According to CCSD(T)//ωB97X-D3(BJ), dissociative electron attachment to gas-phase InCl2Br yielding Br⁻ and InCl2 (remark: not checked against measurements) has a thermochemical threshold at 0 K of -0.07 eV.